Calculations on SnHfS4 in P-3m1 ((0001) plane strained biaxially by +1.2%) with LDA yield an E_strained − E_unstrained of 2.935 meV atom⁻¹ and an average in-plane stress (σxx + σyy)/2 (tensile > 0) of 1.965 GPa. With PBE, we obtain for VInC2 in P3m1 (+1% axial strain in the [0001] direction) an E_strained − E_unstrained of 0.737 meV atom⁻¹ and a uniaxial stress (tension positive) of 1.551 GPa.